Calculated properties

TlGe$_3$SbTe$_5$ [R3m] | G₀W₀@r2SCAN, before the exciton | calculated E$_g$ (G0W0, no excitonic correction) 0.67 eV